DFT results

Formula & Symmetry & Theory & Result \\
\hline
NbAu$_7$ & Fm$\bar{3}$m & DFT-r2SCAN & largest atomic moment 1.65 μB; magnetisation 0.22 T; size of the spin polarisation at Fermi level 1 %; lead of parallel spins over the best other order 35 meV per magnetic atom \\
Rb$_2$TeO$_4$ & C2/m & DFT-r2SCAN & density 4.11 g/cm³; energy above competing phases -38 meV/atom; cohesive energy 3.68 eV/atom \\
SrLa2Co2ThO8 & P4/mmm & DFT-HSE06 & volume 14.2 Å³ per atom \\
Mg$_2$CdTe$_3$ & Cc & DFT-r2SCAN & electronic permittivity by r2SCAN 5.64 \\